Calculated properties

ωB97M-V//ωB97X-D3(BJ) predicts that the gas-phase dissociative electron attachment e⁻ + Ag(dmae) → Ag⁻ + dmae (dmae: 2-dimethylaminoethoxo) (remark: not checked against measurements) has an Eth (thermochemical, 0 K) of 1.19 eV.
ωB97M-V//ωB97X-D3(BJ) predicts that gaseous Ni(NH2NH)(tmeda)Cl (tmeda: tetramethylethylenediamine) (remark: a ground state's spin is unsure) has a ground-state multiplicity of 3.
r²SCAN+rVV10 gives Sc+Nb co-substituted HfO2 with the tetragonal P42/nmc structure (cation-site fractions: 3.12% Sc, 3.12% Nb) (fully relaxed, single Hf30ScNbO64 SQS) (remark: not checked against measurements) a smallest of the three pseudocubic lattice parameters of 5.044 angstrom, a median of the three pseudocubic lattice parameters of 5.045 angstrom and a longest pseudocubic lattice constant of 5.177 angstrom.
DFT (r2SCAN) predicts that the H-O pair (interstitial H and interstitial O) in Al in Fm-3m (108-site supercell) has a H–O separation in the most stable configuration found of 2.22 angstrom.
DFT (r2SCAN) gives Sn on Si's site at the 30° Shockley partial in Si in Fd-3m (Burgers vector 1/6⟨112⟩, line along ⟨110⟩, glide plane (111), core structure: glide set, with its core atoms paired along the line, one defect per 15.4 Å of line) a nearest-neighbor distance of Sn in bulk, q = 0 of 2.53 angstrom, a Lowdin charge of Sn, bulk defect in charge state 0 of 0.17 e and a defect-induced volume change upon relaxation in the bulk, charge 0 of 11.8 Å³.
DFT (r2SCAN) gives substitutional Si on the Sc site at the Al3Sc(111)/Ti(0001) coincidence interface (solute coverage 1 atom per 0.87 nm², 1:4 coincidence cell, 0° rotation, Ti strained -1.6% and -1.6%) (remark: not checked against measurements; an idealized interface, with no sites tried inside the Ti) a solute segregation energy to the energetically preferred site from a substitutional site in bulk Al3Sc (negative if bound) of -2.00 eV.
DFT (LDA) gives polar orthorhombic (Pca21) HfO2 with N on 3.12% of the anion sites and F on 3.12% of the anion sites (stress-free, Hf32O60N2F2 cell) a direction-averaged clamped-strain static permittivity of 20.9, a static dielectric constant along the long a axis at fixed strain of 19.0, a static dielectric constant along b at fixed strain of 22.3 and a low-frequency dielectric constant along [001], the polar axis, at constant strain of 21.3.
r²SCAN molecular dynamics gives the recoil ejection of Cl from the surface of β-Si3N4(0001) with 6.0 NH2 and 6.0 NH per nm², then modified (added HCl: 0.7 per nm²) (kick along the outward normal to the Cl atom, which has no covalent bonds to the surface and is outermost, 1.50 nm² cell at 0 K, one trajectory after a recoil of 5.736 eV) a force pulling the Cl atom back toward the surface at 10.3 fs of 0.71 eV/Å, a force pulling the Cl atom back toward the surface at 19.3 fs of 0.92 eV/Å, a force pulling the Cl atom back toward the surface at 28.3 fs of 0.90 eV/Å, a force pulling the Cl atom back toward the surface at 38.8 fs of 0.76 eV/Å and a force pulling the Cl atom back toward the surface at 49.3 fs of 0.60 eV/Å.
DFT (r2SCAN) gives Ta in Im-3m (under a constant hydrostatic tension of 2 GPa, in tension along [100], other stresses relaxed, stress and strain counted from the hydrostatic state) a lateral strain normal to both the tensile axis and [010] at 15% elongation of -4.9 %, a lateral strain normal to both the tensile axis and [010] at 16.4% elongation of -5.4 %, a lateral strain normal to both the tensile axis and [010] at 17.5% elongation of -5.7 %, a lateral strain normal to both the tensile axis and [010] at 18.1% elongation of -6.0 %, a lateral strain normal to both the tensile axis and [010] at 18.8% elongation of -6.2 % and a lateral strain normal to both the tensile axis and [010] at 20% elongation of -6.7 %.
hybrid DFT (HSE06) predicts that Zn_i in As2Se3 in C2/m (using elemental reference phases for the atomic chemical potentials) (remark: a lower state may be missing; not checked against measurements) has an energy of defect formation with the Fermi level at the gap centre of -0.18 eV, a most stable charge state with the Fermi level at midgap of 0.00 e, a formation energy at the VBM for charge state +2 of -1.12 eV and a formation energy at the VBM for charge state 0 of -0.18 eV.
rev-vdW-DF2 gives CCH2CH2C* + O* -> CCH2CHC* + OH* on Ir (111) (remark: this method missed its lab check) an ETS − EIS, with the reactants adsorbed separately as the initial state of 1.65 eV.
detailed balance with unit sticking on optB88-vdW//rev-vdW-DF2 predicts that the SiH4–ScSi(010) adsorption system (scandium/silicon surface termination, Miller indices in the c < a < b setting) (remark: the same calculation in rev-vdW-DF2 missed its lab check on binding energies) has a log10 of the desorption rate constant in s⁻¹ at 200 °C of 3.7, a log10 of the desorption rate constant in s⁻¹ at 300 °C of 5.8 and a log10 of the desorption rate constant in s⁻¹ at 400 °C of 7.2.
transition-state theory on ωB97M-V//r²SCAN+rVV10 gives the reaction O-H* + Zr(NMe2)4 → O-Zr(NMe2)3* + HNMe2 (Zr(NMe2)4 = tetrakis(dimethylamido)zirconium) at a full inhibitor layer of acetic acid (bound by AcOH + OH* → C2H3O2* + H2O; 3.4 per nm²) on amorphous SiO2 film surface with an areal OH density of 4.1/nm² (in-plane cell area 1.45 nm², pressure of the gas 10 Pa) (remark: not checked against measurements; from a constrained structure, not a true saddle; one patch of a glass that a learned potential made; the slab has a lower form; with estimated vibrations) a decadic logarithm of the rate coefficient in s⁻¹ for reaction out of the adsorbed state at 250 °C of 2.3.
r²SCAN-D4//ωB97X-D3(BJ) gives the gas-phase dissociative ionization e⁻ + SiMeEt → SiMe⁺ + C2H5 + 2 e⁻ (remark: not checked against measurements) an Eth (thermochemical, 0 K) of 9.88 eV.
ωB97M-V//r²SCAN+rVV10 predicts that the etch step *In + *OH + HF(g) → *In-F + H2O(g) (HF turning OH into H2O, with its F going to In) on OH-terminated a-InGaZnO4, 6.9 OH/nm² (cell area 1.16 nm²) (remark: not checked against measurements; one patch of a glass that a learned potential made; the surface is metastable, as it has a lower form) has an E_ads before reaction (negative = bound) of -0.83 eV, a reaction energy at infinite separation of both reactants and products of -0.44 eV, an energy change from the separated reactants to the products as adsorbed, desorption not included of -1.03 eV and an energy to desorb the gaseous product of 0.59 eV.
r²SCAN+rVV10 gives a surface Si atom (bonded to 4 Ni and Si, and to B of the adsorbate; 0.2 Å above the adsorbate-free surface's top heavy atom) beside intact adsorbed BCl3 on bare NiSi(010), in the setting Pnma, whose b is the shortest axis (coverage 0.89 per nm²) (remark: the thin slab distorts; the surface is metastable, as it has a lower form; at best metastable, as a reacted form is lower) a length of the shortest silicon–nickel bond of 2.31 angstrom, a Si-Ni bond length (max) of 2.47 angstrom, a bonded Si–Si distance of 2.51 angstrom and a Si(surface)-B(adsorbate) bond distance of 2.08 angstrom.
scalar-relativistic ωB97M-V predicts that a free pair of neutral oxygen and gold atoms (lowest electronic state found, head-on collision, vs. center-of-mass energy) (remark: not checked against measurements) has a distance of closest approach at 1 eV of 1.504 angstrom, a distance of closest approach at 3 eV of 1.435 angstrom, a distance of closest approach at 10 eV of 1.301 angstrom, a distance of closest approach at 30 eV of 1.129 angstrom, a distance of closest approach at 100 eV of 0.904 angstrom and a distance of closest approach at 300 eV of 0.697 angstrom.
rev-vdW-DF2 on r²SCAN+rVV10 geometries gives one He atom in amorphous sp²-bonded BN (at one cell's lowest site, centred 2.76 Å from the nearest atom of the undisturbed glass, closest contact He to B 2.76 Å) (remark: not checked against measurements; the glass is a bond-switching model) an incorporation energy E_inc (free-gas reference, negative means bound) of -0.02 eV.
rev-vdW-DF2 gives Al(C2H5)3 adsorbed on Al-terminated θ-CuAl2(001) precovered with 1.1 dmap per nm² (1.83 nm² cell, dmap: 1-dimethylamino-2-propoxide) (remark: this method missed its lab check on clean surfaces; it may split as it lands; the clean surface's cell may differ in width) a change in adsorbate binding energy from the clean surface (positive = weakened, negative = strengthened) of -0.08 eV.
RPBE at r²SCAN's lattice gives the (Ca_Hf–H_i) defect complex in monoclinic HfO2 (charge -1, C1 symmetry, local vibrational mode: the 2nd highest of 3, a bend or wag of H across its bond to O) a ν_harm of 1284 cm⁻¹.
DFT (r2SCAN) gives an O atom (bonded to 2 In and 2 Ga at 1.87 to 2.56 Å) in amorphous In-Ga-Zn-O (In:Ga:Zn = 3:1:1) (pristine, quenched model 2) (remark: such values missed their lab check; a learned potential made the glass) a ¹⁷O quadrupole coupling constant (C_Q) of 4.43 MHz and an EFG tensor asymmetry of 0.58.
RPBE-D3//r²SCAN+rVV10 predicts that MoCl5 on hydroxylated α-Al2O3(0001) with 15.3 bridging OH per nm² (coverage 0.73 × 10¹⁴ cm⁻², molecular state) (remark: not checked against measurements; at best metastable, as a reacted form is lower in r2SCAN+rVV10; a bond of the surface opens) has an adsorption energy, defined as E(adsorbate/surface) − E(surface) − E(free adsorbate) of -1.03 eV.
rev-vdW-DF2 gives HNEt2 adsorbed on bare Cu(111) (coverage 1.14 × 10¹⁴ cm⁻², molecular state) (remark: the same calculation in r2SCAN+rVV10 missed its lab check) an adsorption energy, defined as E(adsorbate/surface) − E(surface) − E(free adsorbate) of -0.88 eV.
ωB97X-D3(BJ) gives the reactant complex of the gas-phase insertion Co(tmeda)Cl2 + SiCl2 → Co(SiCl3)(tmeda)Cl (quartet; tmeda: tetramethylethylenediamine) a distance between the Co and Cl atoms whose bond is broken in the reaction of 2.55 angstrom, a Mayer bond order of the Co–Cl bond broken in the reaction of 0.32, a distance between the Co and Si atoms that become bonded in the reaction of 3.08 angstrom, a Co-Si Mayer bond order (bond formed by the reaction) of 0.04, a distance between the Si and Cl atoms that become bonded in the reaction of 2.21 angstrom and a Si-Cl Mayer bond order (bond formed by the reaction) of 0.88.
r²SCAN+rVV10 gives a surface O atom (bonded to H and Si, and to O of the adsorbate; donating an H bond to O; level with the adsorbate-free surface's top heavy atom) beside adsorbed atomic O on (0001)-oriented 4H-SiC with a single OH attached to every outermost silicon atom (areal coverage of 1.02 per square nanometer) (remark: an idealized termination; at best metastable, as a reacted form is lower) an O-H bond distance of 0.99 angstrom, an O-Si bond distance of 1.76 angstrom, an O–O_ads bond length of 1.47 angstrom and a H···acceptor distance of the hydrogen bond donated to O of 1.82 angstrom.
PBEsol on HSE06 geometries predicts that Li_Ga in wurtzite GaN (charge -1, spin 1/2, about C3v symmetry, nucleus: Ga with 4 N at 1.94 to 1.95 Å, 4.37 Å from the atom with the most spin, mean of 6 alike) (remark: the isotropic part lacks core polarization) has an isotropic hf interaction constant a of ⁶⁹Ga of -8.47 MHz and an anisotropic part (A∥ − a_iso)/2 of the ⁶⁹Ga hyperfine interaction of 0.91 MHz.
HSE06 on r²SCAN geometries predicts that an O atom (neighbours Zn at 1.95 Å (which has 4 O), In at 2.16 Å (5 O), In at 2.17 Å (5 O); 3.26 Å from the defect) at an O vacancy holding one H (charge 0; as H on metal; the missing O was bonded to 1 In, 1 Ga and 2 Zn; nearest metals In at 2.0 Å, In at 2.0 Å, Zn at 2.1 Å, Ga at 2.6 Å and Zn at 3.3 Å) in amorphous In-Ga-Zn oxide (In:Ga:Zn = 1:1:2) (remark: a learned potential made the glass; it may ionize in a larger cell; this form is never the stable one in HSE06) has a s-like net spin within the atom's PAW radius of 0.010 electrons and a np↑ − np↓ within the atomic PAW sphere of 0.040 electrons.
DFT (r2SCAN) gives F_i in cubic O3Sc2 in Ia-3 (remark: the guest may have taken a host atom's site; this charge state isn't settled) a F–Sc nearest-neighbour bond length for charge +3 of 2.13 angstrom.
LAK on r²SCAN geometries gives an H atom (of a hydroxyl; nearest O at 1.007 and 1.53 Å; its O has Zn at 2.01 Å (which has 5 O), Zn at 2.04 Å (4 O), Zn at 2.08 Å (5 O)) at interstitial H (charge +1; as a hydroxyl; nearest metals Zn at 2.3 Å, Zn at 2.3 Å, Zn at 2.5 Å, In at 2.6 Å and In at 2.7 Å) in amorphous In-Ga-Zn oxide (In:Ga:Zn = 3:1:2) (remark: such values missed their lab check, which had only other elements; a learned potential made the glass) a ²H quadrupole coupling C_Q (eQV_zz/h) of 0.165 MHz and an EFG tensor asymmetry of 0.07.
BEEF-vdW on rescaled rev-vdW-DF2 geometries predicts that one Nb atom filling a single Sc vacancy 0.2 Å beneath the Al/Sc-terminated (111) facet of Al3Sc (remark: the same calculation in rev-vdW-DF2 missed its lab check on pure metals; run without spin, though it may be magnetic) has a substitution energy of Nb for Sc relative to bulk Nb and bulk Sc of 0.17 eV and a segregation energy relative to the equivalent site 4.9 Å below the surface (negative if this site is favored) of -0.30 eV.
ωB97M(2)//PBE0-D3(BJ) gives the gas-phase reaction Al(OMe)3 + NH3 → Al(NH2)(OMe)2 + MeOH (remark: not checked against measurements; the saddle lies below the separated products; the reactants first form a complex; the barrier from the reactants' complex may be much higher) a one-step barrier height in enthalpy at 298 K with respect to the free reactants of -27.8 kJ/mol.
r²SCAN+rVV10 gives monoclinic (P21/c) HfO2 with B on 6.25% of the cation sites and compensating vacancies on 1.56% of the O sites (stress-free, one quasi-random Hf30B2O63 cell) a cell angle beta of 99.3 degrees and a V per cation of 34.25 Å³.